Simulation summary

| Formula | Symmetry | Case | Theory | Remark | Substitution energy [eV] |
|---|---|---|---|---|---|
| AlVSc2O6 | #146 | manganese atom occupying a vanadium lattice site (Mn_V), 1 out of 4 | r2SCAN+rVV10 | - | 1.72 |
| Zn2Cu2Sr3As4 | #164 | mercury atom occupying a copper lattice site (Hg_Cu), 1 out of 6 | LDA | doubtful: it includes the strain energy of another functional's geometry | 0.36 |